HSE06 gives Bi₃GaO₆ (Cmc2₁, #36) a volume of 15.8 Å³ per atom.